First-principles data

Task: estimate the RPBE ΔSCF on r2SCAN+rVV10 geometries result for a surface Ta atom (bonded to H and 3 N, and to N and C of the adsorbate; level with the adsorbate-free surface's top heavy atom; one of 2 alike) beside reacted SiMe2(NMe2)2 (split into C4H12NSi (on Ta) and C2H6N (on Ta)) on bare θ-TaN(0001), ending in Ta (1.12 nm⁻² coverage) (remark: its lab check passed, but had no case like this; the surface is metastable, as it has a lower form; other products may be lower).
Answer: EB(Ta 4f7/2) − EB(substrate Ta 4f7/2) -0.50 eV

Q: What does DFT-HSE06 give for Mg on Hf's site next to W on Hf's site in monoclinic HfO2 [P21/c] (charge -2, spin 1, about C1 symmetry, nucleus: W with 7 O at 1.96 to 2.22 Å, part of the defect and with the most spin) (remark: transition-metal guests' couplings missed their lab check; much of the isotropic part may be the PAW potential's error; the PAW potential made test molecules' isotropic parts too large; the orbital term is left out, and may be large; the isotropic part lacks core polarization; in a test radical the isotropic part was over 25% off the all-electron value)?
A: The tungsten-183 principal hyperfine parameter of least magnitude is -155 MHz, the ¹⁸³W hyperfine tensor principal value of intermediate magnitude is -176 MHz and the tungsten-183 hyperfine interaction tensor eigenvalue of greatest magnitude is -197 MHz.

Q: What does rev-vdW-DF2//r2SCAN+rVV10 give for GaN(0001) with OH on three of every four top Ga atoms and H2O on the fourth, with adsorbed CO2 (adsorbed without dissociation, 0.95/nm²) (remark: not checked against measurements; the slab has an unscreened polarization field; the surface is metastable, as it has a lower form; at best metastable, as a reacted form is lower in r2SCAN+rVV10)?
A: The electronic adsorption energy ΔE_ads, exothermic negative is -0.25 eV.

Task: estimate the r2SCAN+rVV10//rev-vdW-DF2 result for the reaction CHCHCCHCHCHCCH* → CHCCHCHCHCCH* + CH* on Rh(100) (remark: the same calculation in rev-vdW-DF2 missed its lab check).
Answer: intrinsic activation energy of the surface step, from the adsorbed reactant 1.18 eV

Task: estimate the r2SCAN ΔSCF on r2SCAN+rVV10 geometries result for a Zr atom (bonded to 3 N and 5 C) of intact adsorbed ZrCp(NMe2)3 on pristine copper (111) substrate (0.67 nm⁻² coverage) (remark: not checked against measurements; less sure for a transition metal in a compound).
Answer: core-level Zr 3d5/2 binding-energy shift (relative to Zr bonded to 3 N and 5 C in gaseous ZrCp(NMe2)3, after adding the adsorbate-free surface's work function) 0.27 eV, initial-state part of the Zr 3d5/2 shift (relative to Zr bonded to 3 N and 5 C in gaseous ZrCp(NMe2)3, after adding the adsorbate-free surface's work function) 2.54 eV and final-state (screening) part of the Zr 3d5/2 shift (relative to Zr bonded to 3 N and 5 C in gaseous ZrCp(NMe2)3, after adding the adsorbate-free surface's work function) -2.27 eV

Q: What does RPBE//rev-vdW-DF2 give for atomic H adsorbed on Si-terminated CoSi2(111) precovered with 1.3 iPr-amd per nm² (1.49 nm² cell, iPr-amd: N,N'-diisopropylacetamidinate) (remark: the same calculation in rev-vdW-DF2 missed its lab check on clean surfaces)?
A: The E_f [reference species: H2(g)] is -0.24 eV.

Q: What does LAK on r2SCAN geometries give for an In atom (bonded to 5 O; 3.79 Å from the defect) at an O vacancy with one H 3.1 Å away (charge -1; as H on metal; the missing O was bonded to 4 In; the metals nearest to the vacant site are In at 1.7 Å, In at 1.9 Å, In at 2.2 Å, In at 3.1 Å and In at 3.7 Å) in a-InGaZnO (In:Ga:Zn = 10:1:1) (remark: such values missed their lab check, which had only other elements; a learned potential made the glass; it may ionize in a larger cell; metals trap two of the electrons, and in HSE06 such forms are almost never as stable as charge +1)?
A: The C_Q (e²qQ/h) of ¹¹⁵In is 186 MHz.

Task: estimate the B3LYP-D4/C-PCM result for the second transition state in the aqueous cleavage of the Si-C bond of Si(OH)3-C2H5 (a cluster model of a low-k film, as made or after a plasma) by HF2⁻ (3 further explicit waters, etchant at 1 mol/L, associative path; at this point: Si-C breaks and H transfer).
Answer: r(Si–C_leaving) 2.085 angstrom and unsigned wavenumber of the imaginary mode 1083 cm^-1

Task: estimate the DFT (LDA) result for Er-doped anatase TiO2 with 1 Er on the Ti sublattice and 1 H at interstitial sites per 16 f.u. (lowest-energy configuration found, zero stress) (remark: the same calculation in r2SCAN+rVV10 missed its lab check; the rutile cell can't hold a distortion that may lower it; these methods wrongly put other TiO2 phases below rutile).
Answer: relative phase energy E − E(rutile) -22.6 meV per formula unit

Task: estimate the optB88-vdW//rev-vdW-DF2 result for the reaction Ru(cod)(CO)3* → Ru(CO)3* + cod* on Ru(0001) precovered with 1.3 cod per nm² (1.59 nm² cell, cod: 1,5-cyclooctadiene) (remark: the same calculation in rev-vdW-DF2 missed its lab check on clean surfaces' barriers; an adsorbed state may be short-lived; only an estimate, as no saddle converged).
Answer: intrinsic activation energy of the surface step, from the adsorbed reactant 2.83 eV

Task: estimate the r2SCAN on rescaled PBEsol geometries result for a free-standing 1.19 nm diameter [10-10] nanowire of cobalt [P6_3/mmc] (46 atoms in one repeat length) (remark: a lower magnetic state may have been missed).
Answer: DOS at EF 0.774 states/(eV atom)

Q: What does RPBE//r2SCAN+rVV10 give for the reaction H2O(g) → OH* + H* (dissociative adsorption) at the two atoms of one dimer (bare As and bare As) on adsorbate-free InAs(001)-β2(2×4) (top-layer dimer, 2.96 nm² cell) (remark: not checked against measurements)?
A: The overall reaction energy, from the separated reactants to the product is 1.42 eV.

Q: What does r2SCAN-D4//ωB97X-D3(BJ) give for the pre-abstraction complex for MoCl4 + GeH3 → MoCl3 + GeH3Cl (gas phase) (total spin 3/2) (remark: not checked against measurements)?
A: The relative enthalpy at 298 K (vs. separated reactants) is -43.8 kJ mol⁻¹.

Q: What does optB88-vdW//rev-vdW-DF2 give for CH2OH adsorbed on Mo(110) already carrying 5.3 Cl adatoms per square nanometre (supercell area of 1.12 nm²) (remark: the same calculation in rev-vdW-DF2 missed its lab check on clean surfaces; the layer rearranges into a higher form than its reference, and a lower one may exist)?
A: The formation energy E_f with respect to gaseous CH4, H2O and H2 is 1.05 eV and the coverage-induced change in adsorption energy from the clean surface (positive if weaker) is 0.57 eV.

Task: estimate the r2SCAN+rVV10 result for the reaction Al(CH3COO)* + F* + CH3COOH(g) → Al(CH3COO)2* + HF(g) at a top Al atom (originally bonded to 6 F) on 6-coordinate surface site on α-AlF3(01-12) (1.92 nm² supercell) (remark: not checked against measurements; a state may be metastable).
Answer: ΔE_uptake of the ligand -0.42 eV

Q: What does DFT-r2SCAN give for boron-site strontium (SrB) in boron nitride [F-43m] (remark: this charge state isn't settled)?
A: The Q_Bader(Sr), q = +2 is 1.42 e and the Q_Bader(Sr), q = +1 is 1.39 e.

Task: estimate the PBEsol ΔSCF on r2SCAN+rVV10 geometries result for a surface Zn atom (bonded to 3 F and O, and to Cl of the adsorbate; 1.4 Å below the adsorbate-free surface's top heavy atom) beside reacted SiH2Cl2 (split into ClFH2Si (with F from the slab, with no bond to the surface) and Cl (on Zn)) on fluorinated wurtzite ZnO(10-10), with 11.9 F per nm² (coverage 0.75 per nm²) (remark: its lab check passed, but had no case like this; the surface is metastable, as it has a lower form; other products may be lower).
Answer: EB(Zn 2p3/2) − EB(substrate Zn 2p3/2) 0.77 eV

Task: estimate the DFT-r2SCAN result for Ag segregated to the coincidence interface between Ru(0001) and Ta-terminated TaN(0001) in the WC structure (substitutional solute on the Ru sublattice at 1.2 Å from the interfacial plane, 1.01 nm² per solute, 16:13 supercell matching, rotation 13.9°, in-plane strain in TaN of 2.2% and 2.2%) (remark: not checked against measurements; an idealized interface, with no sites tried inside the TaN).
Answer: ΔE_seg (bulk Ru substitutional reference, negative = exothermic segregation) -0.55 eV

Q: What does DFT-HSE06 give for V_O + S near the interface of a-HfO2 on a-In2O3 (0.0 Å into the a-HfO2 from interface 1) (remark: one site in one model; the defect moves or rebonds away from this site; its depth differs with its charge)?
A: The total spin magnetisation in charge state +6 is 0.00 Bohr magnetons, the S–O bond length, the shortest bond of the S atom, in charge state +6 is 1.488 angstrom and the partial charge of the sulfur atom from intrinsic atomic orbitals, charge state +6 is 1.87 e.

Q: What does r2SCAN ΔSCF on HSE06 geometries give for an O atom (bonded to 3 Al at 1.77 to 1.80 Å; 2.5 Å from the defect's centre; 3.7 Å into the amorphous Al2O3 from the interface) at interstitial O (charge -2; 2.8 Å into the amorphous Al2O3 from the interface) in a stack of Al2O3 on InGa3Zn2O8 (both amorphous) (remark: atoms' shifts narrowly missed their lab check; one small model of the interface; includes a wider rearrangement of the stack)?
A: The O 1s BE shift (reference: mean peak position inside the amorphous Al2O3, defect absent) is -1.49 eV.

Task: estimate the harmonic transition-state theory on optB88-vdW//rev-vdW-DF2 result for the reaction Ni(tmeda)Cl* + AlH(CH3)2Cl* → NiH(tmeda)Cl* + Al(CH3)2Cl* on Al-terminated Ni2Al3(10-11) (tmeda: tetramethylethylenediamine) (remark: the same calculation in rev-vdW-DF2 missed its lab check on barriers; the barrier may be far too high, as the path may not begin at the reactant's lowest pose).
Answer: log10(kf/s⁻¹) at 200 °C, per site at unit coverages 0.2, log10(kf/s⁻¹) at 300 °C, per site at unit coverages 2.0, log10(kf/s⁻¹) at 400 °C, per site at unit coverages 3.3 and 300 °C reverse rate constant per site at unit coverages, log10(k/s⁻¹) 3.7

Q: What does DFT-PBEsol give for the band of the O-H stretch of weakly hydrogen-bonded OH bonded to Ga (one mode per cell) at the reacting site before the step O-H* + HfCl4 → O-HfCl3* + HCl on amorphous InGaZnO4 with 6.9 OH/nm² (1.2 nm² surface cell) (remark: such values missed their lab check in r2SCAN+rVV10; one small patch, and a learned potential made the glass)?
A: The band position (harmonic approximation) is 3478 cm^-1.

Task: estimate the r2SCAN on HSE06 geometries result for vanadium (V, which isn't a vacancy) on Si's site in 3C-SiC [F-43m] (3C polytype, charge -1, spin 1, about Td symmetry, nucleus: Si with 4 C at 1.89 Å, 5.34 Å from the atom with the most spin, mean of 12 alike).
Answer: spin density integrated over the atom's Voronoi cell 0.001 electrons

Task: estimate the harmonic transition-state theory on optB88-vdW//rev-vdW-DF2 result for the reaction Si3H8* → SiH3SiH2SiH2* + H* on Si-terminated tetragonal WSi2(112) precovered with 18.5 W per nm² (1.24 nm² cell) (remark: the same calculation in rev-vdW-DF2 missed its lab check on clean surfaces' barriers; an adsorbate has partly split; an adsorbed state may be short-lived; the layer is metastable; no saddle, as the path falls straight to the products; may be too fast, as any rise to the separated fragments isn't counted; a reactant or product has no intact minimum; further bonds break past the saddle).
Answer: 300 °C reverse rate constant per site at unit coverages, log10(k/s⁻¹) 10.9